Relaxed structures from a DFT study of Cd on Ga's site at the threading edge (a-type) dislocation in GaN (P63mc)

They can include metastable forms and reference structures, such as a clean host or a free molecule. Learned potentials proposed many of the starting structures, and made any amorphous part.

The defect in the dipole's cell (CdGa339N340, charge -1), relaxed in r2SCAN:
680
Lattice="27.1054 0 -0.0001 1.511 27.6512 -0.0001 0 0 10.3674" pbc="T T T"
Ga 2.556 1.937 -0.001
Ga 9.425 1.948 -0.001
Ga 4.122 4.735 0.002
Ga 7.866 4.753 0.002
Ga 19.522 7.013 -0.001
Ga 17.974 9.808 0.003
Ga 21.074 9.774 0.003
Ga 14.911 9.945 0.003
Ga 24.165 9.852 0.003
Ga 27.195 10.046 0.003
Ga 11.895 10.131 0.003
Ga 8.969 10.416 -0.001
Ga 19.519 12.546 0.003
Ga 22.579 12.568 0.003
Ga 16.497 12.694 0.002
Ga 25.588 12.766 0.002
Ga 13.501 12.895 0.003
Ga 1.445 13.055 0.002
Ga 10.527 13.123 0.003
Ga 4.452 13.264 0.002
Ga 7.514 13.286 0.003
Ga 21.038 15.263 -0.001
Ga 18.053 15.425 0
Ga 24.018 15.469 0
Ga 15.076 15.659 0.002
Ga 26.984 15.761 0.002
Ga 12.079 15.861 0.004
Ga 2.897 15.971 0.004
Ga 9.046 16.014 0.005
Ga 5.969 16.054 0.004
Ga 16.719 18.402 0.004
Ga 25.342 18.463 0.004
Ga 13.695 18.602 0.003
Ga 1.276 18.68 0.003
Ga 10.621 18.746 0.004
Ga 4.38 18.794 0.004
Ga 7.507 18.815 0.004
Ga 9.114 21.542 0
Ga 5.894 21.558 0
Ga 7.505 24.286 -0.001
N 17.977 9.816 1.948
N 21.077 9.78 1.947
N 24.171 9.86 1.947
N 14.905 9.955 1.95
N 11.876 10.145 1.948
N 27.212 10.055 1.946
N 3.036 10.376 1.927
N 8.942 10.418 1.928
N 5.988 10.65 1.905
N 19.526 12.561 1.938
N 22.573 12.582 1.938
N 16.502 12.704 1.943
N 25.583 12.775 1.941
N 13.507 12.914 1.947
N 1.438 13.065 1.94
N 10.532 13.135 1.942
N 4.439 13.292 1.933
N 7.526 13.313 1.934
N 21.037 15.293 1.92
N 18.045 15.427 1.933
N 24.024 15.471 1.931
N 15.08 15.68 1.945
N 26.977 15.778 1.942
N 12.085 15.878 1.946
N 2.888 15.988 1.942
N 9.057 16.03 1.944
N 5.97 16.067 1.943
N 19.571 18.107 1.906
N 22.488 18.124 1.905
N 16.686 18.432 1.941
N 25.371 18.49 1.94
N 13.679 18.618 1.945
N 1.29 18.692 1.944
N 4.386 18.8 1.947
N 7.51 18.82 1.948
N 10.62 18.756 1.948
N 18.577 21.149 1.936
N 23.476 21.171 1.935
N 15.48 21.297 1.946
N 26.591 21.339 1.945
N 19.521 1.532 1.96
N 16.185 1.593 1.965
N 22.865 1.58 1.965
N 26.257 1.731 1.963
N 12.811 1.751 1.964
N 2.563 1.914 1.967
N 9.418 1.929 1.967
N 5.994 2.091 1.974
N 17.88 4.28 1.96
N 21.166 4.266 1.959
N 24.476 4.34 1.961
N 14.582 4.376 1.962
N 0.734 4.499 1.964
N 11.239 4.539 1.965
N 4.169 4.71 1.973
N 7.817 4.729 1.974
N 19.524 7.011 1.955
N 22.734 7.032 1.955
N 16.322 7.076 1.956
N 25.957 7.147 1.956
N 13.118 7.215 1.958
N 2.094 7.362 1.955
N 9.891 7.415 1.956
N 5.212 7.797 1.954
N 6.78 7.807 1.956
N 12.308 21.447 1.952
N 2.685 21.483 1.951
N 9.111 21.538 1.954
N 5.9 21.551 1.953
N 17.499 23.882 1.971
N 24.571 23.897 1.97
N 14.122 24.065 1.96
N 27.969 24.084 1.959
N 4.204 24.226 1.959
N 10.801 24.213 1.96
N 7.506 24.271 1.96
N 19.347 26.462 1.969
N 22.717 26.461 1.969
N 15.93 26.641 1.962
N 26.151 26.641 1.962
N 2.449 26.818 1.962
N 12.547 26.819 1.962
N 5.833 26.971 1.965
N 9.177 26.971 1.965
N 21.03 23.616 2.209
Ga 19.915 19.94 2.484
Ga 22.141 19.957 2.483
Ga 17.849 0.667 2.586
Ga 21.193 0.666 2.586
Ga 14.469 0.826 2.591
Ga 24.587 0.823 2.591
Ga 0.889 1.002 2.592
Ga 11.083 1.005 2.592
Ga 4.308 1.173 2.591
Ga 7.679 1.175 2.59
Ga 16.216 3.437 2.592
Ga 19.52 3.375 2.59
Ga 22.832 3.422 2.592
Ga 12.88 3.589 2.592
Ga 26.187 3.566 2.592
Ga 2.483 3.752 2.597
Ga 9.498 3.77 2.597
Ga 5.995 3.968 2.598
Ga 17.908 6.12 2.593
Ga 21.135 6.105 2.593
Ga 14.685 6.217 2.593
Ga 24.374 6.177 2.593
Ga 0.529 6.333 2.593
Ga 11.449 6.378 2.593
Ga 3.818 6.532 2.594
Ga 8.175 6.553 2.596
Ga 19.52 8.848 2.596
Ga 16.402 8.916 2.597
Ga 22.649 8.869 2.596
Ga 25.757 8.982 2.598
Ga 13.324 9.057 2.598
Ga 1.7 9.187 2.599
Ga 10.291 9.246 2.6
Ga 4.611 9.552 2.593
Ga 7.378 9.569 2.593
Ga 17.98 11.649 2.596
Ga 21.057 11.609 2.595
Ga 24.131 11.691 2.596
Ga 14.945 11.798 2.596
Ga 27.152 11.896 2.595
Ga 11.946 11.996 2.596
Ga 3.008 12.196 2.595
Ga 8.973 12.24 2.596
Ga 5.988 12.405 2.595
Ga 19.512 14.38 2.591
Ga 22.574 14.401 2.591
Ga 16.499 14.539 2.593
Ga 25.582 14.607 2.592
Ga 13.523 14.763 2.594
Ga 1.439 14.897 2.594
Ga 10.529 14.968 2.595
Ga 4.447 15.097 2.597
Ga 7.507 15.118 2.597
Ga 21.036 17.095 2.573
Ga 18.057 17.25 2.586
Ga 24.013 17.292 2.586
Ga 15.127 17.529 2.593
Ga 26.94 17.617 2.593
Ga 12.113 17.717 2.593
Ga 2.863 17.812 2.595
Ga 5.953 17.889 2.595
Ga 9.051 17.855 2.595
Ga 16.975 20.262 2.585
Ga 25.088 20.312 2.584
Ga 1.121 20.518 2.586
Ga 13.853 20.453 2.586
Ga 4.309 20.628 2.59
Ga 10.689 20.588 2.59
Ga 7.504 20.65 2.591
Ga 19.171 22.913 2.617
Ga 22.893 22.931 2.617
Ga 15.757 23.12 2.58
Ga 26.321 23.158 2.581
Ga 2.566 23.313 2.587
Ga 12.428 23.28 2.587
Ga 5.866 23.385 2.589
Ga 9.142 23.373 2.589
Ga 21.031 25.527 2.61
Ga 17.599 25.716 2.581
Ga 24.472 25.728 2.581
Ga 14.203 25.897 2.588
Ga 27.888 25.913 2.588
Ga 4.169 26.065 2.589
Ga 7.505 26.113 2.589
Ga 10.835 26.054 2.589
N 17.912 6.128 4.546
N 21.129 6.115 4.546
N 14.709 6.22 4.546
N 24.35 6.185 4.545
N 0.449 6.326 4.542
N 11.533 6.366 4.543
N 3.562 6.492 4.524
N 8.437 6.511 4.524
N 19.516 8.843 4.54
N 16.403 8.907 4.54
N 22.644 8.864 4.54
N 13.341 9.043 4.54
N 25.742 8.971 4.538
N 1.663 9.168 4.534
N 10.332 9.223 4.536
N 4.539 9.538 4.505
N 7.453 9.555 4.506
N 17.969 11.632 4.535
N 21.057 11.595 4.534
N 24.14 11.674 4.534
N 14.938 11.782 4.538
N 27.158 11.881 4.535
N 11.941 11.976 4.539
N 3.005 12.191 4.526
N 8.979 12.233 4.528
N 5.99 12.37 4.516
N 19.5 14.349 4.523
N 22.588 14.371 4.522
N 16.493 14.525 4.532
N 25.591 14.595 4.53
N 13.514 14.742 4.539
N 1.447 14.885 4.533
N 10.521 14.955 4.536
N 4.454 15.079 4.531
N 7.5 15.101 4.532
N 21.038 17.015 4.491
N 18.083 17.244 4.515
N 23.992 17.288 4.515
N 15.141 17.511 4.537
N 26.927 17.604 4.535
N 12.115 17.704 4.54
N 2.86 17.802 4.538
N 9.047 17.844 4.54
N 5.95 17.882 4.539
N 20.244 19.858 4.535
N 21.817 19.87 4.534
N 17.115 20.243 4.54
N 24.952 20.297 4.539
N 13.894 20.446 4.546
N 28.188 20.516 4.545
N 4.298 20.631 4.545
N 10.697 20.586 4.546
N 7.502 20.652 4.546
N 15.761 23.126 4.55
N 26.319 23.168 4.549
N 24.479 25.762 4.55
N 17.841 0.706 4.554
N 21.201 0.707 4.554
N 14.465 0.855 4.555
N 24.591 0.857 4.554
N 0.891 1.033 4.556
N 11.081 1.031 4.557
N 4.314 1.207 4.561
N 7.674 1.206 4.561
N 19.519 3.398 4.552
N 22.832 3.448 4.552
N 16.214 3.459 4.553
N 12.886 3.606 4.553
N 26.18 3.588 4.553
N 2.472 3.768 4.561
N 9.51 3.782 4.562
N 5.995 4.029 4.574
N 19.172 22.936 4.594
N 22.895 22.957 4.593
N 2.565 23.328 4.55
N 12.428 23.291 4.551
N 5.865 23.399 4.55
N 9.141 23.385 4.55
N 21.032 25.604 4.595
N 17.593 25.746 4.55
N 14.199 25.921 4.553
N 27.891 25.942 4.553
N 4.174 26.092 4.555
N 7.505 26.135 4.554
N 10.829 26.078 4.555
Ga 4.885 7.714 5.089
Ga 7.111 7.73 5.09
Ga 19.521 1.549 5.182
Ga 16.187 1.613 5.181
Ga 22.861 1.604 5.181
Ga 12.819 1.769 5.182
Ga 26.248 1.755 5.182
Ga 2.555 1.936 5.183
Ga 9.426 1.947 5.183
Ga 5.995 2.122 5.18
Ga 17.882 4.29 5.181
Ga 21.162 4.278 5.181
Ga 14.591 4.386 5.18
Ga 24.466 4.355 5.181
Ga 0.711 4.51 5.179
Ga 11.262 4.545 5.178
Ga 4.121 4.735 5.185
Ga 7.866 4.753 5.186
Ga 19.522 7.013 5.183
Ga 22.719 7.035 5.183
Ga 16.335 7.075 5.182
Ga 25.911 7.147 5.181
Ga 13.167 7.211 5.181
Ga 1.946 7.353 5.182
Ga 10.042 7.401 5.182
Ga 17.974 9.808 5.187
Ga 21.074 9.774 5.186
Ga 14.911 9.945 5.186
Ga 24.165 9.852 5.187
Ga 27.194 10.046 5.187
Ga 11.896 10.131 5.187
Ga 3.013 10.375 5.182
Ga 8.969 10.416 5.183
Ga 5.99 10.574 5.171
Ga 19.519 12.547 5.187
Ga 22.579 12.569 5.187
Ga 16.497 12.695 5.186
Ga 25.588 12.767 5.186
Ga 13.502 12.896 5.186
Ga 1.444 13.057 5.185
Ga 10.527 13.124 5.187
Ga 4.452 13.265 5.186
Ga 7.514 13.286 5.186
Ga 21.038 15.262 5.183
Ga 18.053 15.426 5.184
Ga 24.018 15.47 5.184
Ga 15.078 15.663 5.185
Ga 26.981 15.766 5.185
Ga 12.08 15.863 5.188
Ga 2.896 15.973 5.188
Ga 9.047 16.014 5.189
Ga 5.969 16.055 5.188
Ga 19.648 18.101 5.179
Ga 22.415 18.118 5.179
Ga 16.73 18.415 5.185
Ga 25.33 18.477 5.185
Ga 13.699 18.605 5.187
Ga 1.272 18.683 5.187
Ga 10.623 18.746 5.188
Ga 4.378 18.795 5.187
Ga 7.507 18.815 5.188
Ga 18.837 21.108 5.18
Ga 23.222 21.131 5.179
Ga 15.568 21.287 5.18
Ga 26.506 21.334 5.18
Ga 12.335 21.447 5.182
Ga 2.657 21.488 5.182
Ga 9.116 21.542 5.184
Ga 5.893 21.557 5.184
Ga 21.031 23.707 5.189
Ga 17.507 23.9 5.18
Ga 24.564 23.919 5.181
Ga 14.135 24.077 5.179
Ga 27.955 24.102 5.179
Ga 4.2 24.244 5.181
Ga 10.804 24.228 5.181
Ga 7.506 24.285 5.182
Ga 19.338 26.498 5.185
Ga 22.726 26.5 5.185
Ga 15.939 26.662 5.182
Ga 26.141 26.667 5.182
Ga 2.443 26.843 5.182
Ga 12.552 26.839 5.182
Ga 5.835 26.994 5.182
Ga 9.175 26.993 5.182
N 19.521 1.53 7.148
N 16.183 1.595 7.146
N 22.866 1.583 7.145
N 26.258 1.733 7.146
N 12.81 1.752 7.147
N 17.88 4.28 7.143
N 21.166 4.266 7.143
N 24.477 4.341 7.144
N 14.581 4.377 7.145
N 0.734 4.5 7.148
N 11.238 4.539 7.149
N 19.524 7.011 7.138
N 22.734 7.032 7.139
N 16.322 7.076 7.14
N 25.957 7.148 7.14
N 13.118 7.216 7.141
N 2.094 7.363 7.138
N 9.891 7.415 7.139
N 5.212 7.797 7.138
N 6.78 7.807 7.139
N 17.977 9.817 7.132
N 21.077 9.78 7.131
N 24.171 9.86 7.13
N 14.905 9.955 7.133
N 11.876 10.145 7.132
N 27.212 10.055 7.129
N 3.036 10.376 7.111
N 8.942 10.418 7.112
N 5.988 10.65 7.088
N 19.526 12.561 7.122
N 22.573 12.583 7.121
N 16.502 12.704 7.127
N 25.582 12.775 7.125
N 13.507 12.913 7.131
N 1.438 13.065 7.123
N 10.532 13.135 7.126
N 4.439 13.292 7.117
N 7.526 13.313 7.118
N 21.037 15.294 7.103
N 18.046 15.428 7.116
N 24.023 15.471 7.115
N 15.08 15.679 7.128
N 26.977 15.777 7.125
N 12.085 15.877 7.129
N 2.888 15.987 7.126
N 9.057 16.03 7.127
N 5.971 16.067 7.127
N 19.572 18.11 7.092
N 22.487 18.128 7.092
N 16.684 18.43 7.121
N 25.373 18.488 7.12
N 13.678 18.617 7.129
N 1.291 18.691 7.127
N 4.386 18.8 7.13
N 7.51 18.82 7.132
N 10.619 18.756 7.131
N 18.567 21.128 7.098
N 23.485 21.151 7.098
N 15.477 21.297 7.131
N 26.593 21.339 7.13
N 12.306 21.447 7.135
N 2.687 21.483 7.134
N 9.11 21.538 7.137
N 5.901 21.551 7.137
N 17.467 23.895 7.134
N 24.602 23.911 7.133
N 14.116 24.066 7.139
N 27.975 24.085 7.139
N 4.206 24.226 7.142
N 10.799 24.214 7.142
N 7.506 24.271 7.143
N 19.325 26.47 7.145
N 22.74 26.47 7.144
N 15.925 26.644 7.146
N 26.156 26.644 7.146
N 2.451 26.819 7.145
N 12.545 26.819 7.146
N 5.833 26.972 7.149
N 9.176 26.972 7.149
N 2.564 1.915 7.15
N 9.417 1.929 7.151
N 5.994 2.091 7.157
N 4.169 4.71 7.157
N 7.816 4.729 7.158
N 21.031 23.641 7.179
Ga 19.914 19.944 7.68
Ga 22.142 19.96 7.679
Ga 17.843 0.67 7.78
Ga 21.199 0.669 7.78
Ga 14.467 0.829 7.774
Ga 24.589 0.826 7.775
Ga 0.89 1.003 7.776
Ga 11.082 1.006 7.776
Ga 4.309 1.173 7.774
Ga 7.679 1.175 7.774
Ga 16.214 3.438 7.775
Ga 19.52 3.375 7.776
Ga 22.833 3.423 7.776
Ga 12.879 3.59 7.776
Ga 26.187 3.567 7.776
Ga 2.484 3.753 7.781
Ga 9.498 3.77 7.78
Ga 5.995 3.969 7.781
Ga 17.908 6.12 7.777
Ga 21.135 6.105 7.777
Ga 14.685 6.218 7.777
Ga 24.375 6.178 7.776
Ga 0.529 6.334 7.776
Ga 11.448 6.378 7.776
Ga 3.818 6.532 7.778
Ga 8.175 6.553 7.779
Ga 19.52 8.848 7.779
Ga 16.402 8.916 7.781
Ga 22.649 8.869 7.78
Ga 25.757 8.982 7.781
Ga 13.324 9.058 7.781
Ga 1.7 9.187 7.783
Ga 10.291 9.246 7.783
Ga 4.611 9.552 7.777
Ga 7.378 9.569 7.776
Ga 17.98 11.649 7.779
Ga 21.057 11.61 7.778
Ga 24.131 11.692 7.779
Ga 14.945 11.798 7.78
Ga 27.152 11.896 7.778
Ga 11.945 11.996 7.779
Ga 3.008 12.196 7.779
Ga 8.973 12.24 7.779
Ga 5.988 12.405 7.779
Ga 19.512 14.38 7.775
Ga 22.574 14.401 7.775
Ga 16.499 14.539 7.776
Ga 25.582 14.607 7.775
Ga 13.523 14.762 7.777
Ga 1.439 14.896 7.778
Ga 10.528 14.967 7.779
Ga 4.447 15.097 7.781
Ga 7.507 15.118 7.781
Ga 21.036 17.095 7.757
Ga 18.057 17.251 7.769
Ga 24.013 17.293 7.769
Ga 15.125 17.527 7.775
Ga 26.942 17.614 7.776
Ga 12.112 17.716 7.777
Ga 2.864 17.811 7.778
Ga 5.953 17.889 7.779
Ga 9.051 17.855 7.779
Ga 16.969 20.255 7.77
Ga 25.095 20.305 7.77
Ga 1.124 20.517 7.77
Ga 13.85 20.452 7.769
Ga 4.31 20.628 7.773
Ga 7.503 20.65 7.774
Ga 10.687 20.587 7.773
Ga 19.094 22.902 7.762
Ga 22.97 22.922 7.762
Ga 15.741 23.121 7.768
Ga 26.337 23.159 7.769
Ga 2.57 23.313 7.77
Ga 12.424 23.28 7.769
Ga 5.866 23.385 7.772
Ga 9.141 23.373 7.772
Ga 21.032 25.564 7.774
Ga 17.589 25.72 7.776
Ga 24.482 25.732 7.776
Ga 14.199 25.898 7.772
Ga 27.891 25.914 7.773
Ga 4.17 26.065 7.773
Ga 7.505 26.113 7.773
Ga 10.833 26.054 7.773
N 17.824 0.733 9.743
N 21.218 0.733 9.743
N 14.461 0.859 9.738
N 24.595 0.862 9.738
N 0.893 1.034 9.74
N 11.079 1.033 9.74
N 4.314 1.208 9.745
N 7.673 1.207 9.745
N 19.519 3.404 9.736
N 16.209 3.468 9.736
N 22.837 3.457 9.736
N 12.884 3.608 9.737
N 26.182 3.59 9.737
N 2.473 3.769 9.745
N 9.51 3.783 9.745
N 17.911 6.13 9.73
N 21.129 6.117 9.73
N 14.707 6.223 9.729
N 24.352 6.188 9.729
N 0.45 6.327 9.726
N 11.532 6.367 9.727
N 3.562 6.492 9.707
N 8.437 6.512 9.708
N 19.516 8.844 9.724
N 16.403 8.907 9.724
N 22.644 8.864 9.723
N 13.34 9.044 9.723
N 25.743 8.972 9.721
N 1.663 9.168 9.718
N 10.332 9.223 9.72
N 4.54 9.538 9.689
N 7.453 9.555 9.69
N 17.969 11.631 9.718
N 21.057 11.595 9.718
N 24.14 11.674 9.717
N 14.938 11.781 9.722
N 27.159 11.88 9.719
N 11.94 11.975 9.723
N 3.006 12.189 9.71
N 8.978 12.233 9.711
N 5.99 12.369 9.699
N 19.5 14.349 9.706
N 22.588 14.37 9.706
N 16.492 14.524 9.715
N 25.592 14.594 9.714
N 13.512 14.739 9.722
N 1.45 14.882 9.716
N 10.52 14.954 9.72
N 4.456 15.078 9.715
N 7.5 15.1 9.716
N 21.038 17.015 9.674
N 18.08 17.242 9.699
N 23.994 17.285 9.699
N 15.133 17.502 9.72
N 26.936 17.595 9.718
N 12.112 17.702 9.724
N 2.864 17.799 9.721
N 9.046 17.844 9.723
N 5.951 17.881 9.722
N 20.236 19.864 9.726
N 21.822 19.876 9.726
N 17.084 20.216 9.727
N 24.983 20.27 9.726
N 13.882 20.442 9.729
N 28.199 20.512 9.728
N 4.302 20.63 9.729
N 10.693 20.585 9.73
N 7.502 20.651 9.729
N 18.965 22.862 9.68
N 23.1 22.887 9.68
N 15.72 23.127 9.736
N 26.358 23.169 9.735
N 2.577 23.328 9.733
N 12.416 23.291 9.734
N 5.867 23.399 9.734
N 9.138 23.385 9.734
N 17.588 25.747 9.743
N 21.033 25.766 9.691
N 24.484 25.764 9.743
N 14.194 25.923 9.738
N 27.896 25.945 9.737
N 4.175 26.093 9.739
N 7.505 26.135 9.738
N 10.827 26.079 9.739
N 5.995 4.029 9.758
Ga 4.885 7.714 10.273
Ga 7.111 7.73 10.274
Cd 21.029 23.582 10.322
Ga 16.181 1.623 10.365
Ga 19.521 1.551 10.359
Ga 22.867 1.613 10.365
Ga 12.816 1.771 10.366
Ga 26.251 1.756 10.366
Ga 5.995 2.122 10.364
Ga 17.881 4.292 10.364
Ga 21.163 4.28 10.364
Ga 14.589 4.39 10.364
Ga 24.469 4.359 10.364
Ga 0.712 4.511 10.363
Ga 11.261 4.546 10.362
Ga 22.72 7.036 10.366
Ga 16.334 7.076 10.366
Ga 25.912 7.149 10.365
Ga 13.165 7.212 10.365
Ga 1.946 7.353 10.366
Ga 10.042 7.402 10.366
Ga 3.013 10.374 10.366
Ga 5.99 10.574 10.355
Ga 19.647 18.101 10.36
Ga 22.416 18.119 10.36
Ga 18.785 21.098 10.363
Ga 23.273 21.123 10.362
Ga 15.553 21.284 10.361
Ga 26.52 21.331 10.361
Ga 12.329 21.447 10.366
Ga 2.663 21.488 10.366
Ga 17.473 23.888 10.363
Ga 24.597 23.908 10.363
Ga 14.119 24.079 10.365
Ga 27.971 24.103 10.365
Ga 4.204 24.245 10.366
Ga 10.799 24.229 10.366
Ga 19.357 26.508 10.356
Ga 22.708 26.511 10.356
Ga 15.938 26.664 10.364
Ga 26.142 26.669 10.364
Ga 2.445 26.845 10.366
Ga 12.55 26.841 10.366
Ga 5.835 26.995 10.365
Ga 9.174 26.994 10.365
